Crystal  Symmetry  Case  Functional  Remark  Result
Mn₂GeBr₆  #12  two-dimensional structure, layer count 1  r2SCAN+SOC  -  highest spin magnetic moment among all atomic sites 4.515 Bohr magnetons; maximum magnitude of the site-projected orbital moment 0.006 Bohr magnetons
K₆AsBi  #187  (112̄0)-oriented surface, 14.9 Å thick film  r2SCAN meta-GGA  -  EA 2.51 eV
VZnLa₂O₆  #148  -  r2SCAN+D3(BJ)  -  magnetization M 0.10 μ_B/atom
ZnNiCaSr  #160  (112̄0)-oriented surface, 4.2 Å thick film  AM05  -  E_vac − EF 1.65 eV
Al₂PtRh  #123  -  DFT (PBEsol)  -  θD^el 415.4 K
WRb₂F₄Cl₂  #12  I substitutional on Cl, 1/8 substitution  HSE06 hybrid DFT  -  electronic DOS in a window of about ±0.4 eV centered on the Fermi energy 0.024 states/eV per atom
W2Ru3Ir3  Pm  -  r2SCAN meta-GGA  -  lattice parameter along the a axis 5.465 Å; lattice constant b 4.369 Å; unit cell dimension c 5.483 Å
AlGa₂ScN₄  #115  neutral Sc vacancy, pure-element reservoirs, 32-atom supercell  HSE06 hybrid DFT  doubtful: it includes the strain energy of another functional's geometry  formation energy 9.90 eV
GaCuZrGe  #129  Zn substitutional on Cu, 1/8 substitution  r2SCAN+SOC  doubtful: it includes the strain energy of another functional's geometry  substitutional energy -0.02 eV
TiZrHf₂S₈  #6  two-dimensional structure, thickness of 2 layers  rev-vdW-DF2  -  energy of cleavage 0.35 J/m²
BaLi₂SiSSe₃  #8  -  GW (G0W0 from r2SCAN)  -  computed widest band gap in the vicinity of the Fermi level 3.489 eV; computed E_LUMO − E_HOMO 3.489 eV
HfZr2Pt4Sb4  I-42m  neutral Sb vacancy (4-fold site), 33-atom cell, from the pure elements  SevenNet-l3i5 (machine-learned potential)  -  formation energy 2.25 eV